Simulation summary

Q: What does PBEsol ΔSCF on r²SCAN+rVV10 geometries give for a surface Ti atom (bonded to 5 N, and to 2 C of the adsorbate; 0.1 Å below the adsorbate-free surface's top heavy atom) beside intact adsorbed thiophene on clean (100)-oriented TiN surface (adsorbed at a surface density of 0.86 × 10¹⁴ per cm²) (remark: its lab check passed, but had no case like this)?
A: The Ti 2p3/2 binding energy shift relative to the substrate peak is 0.11 eV.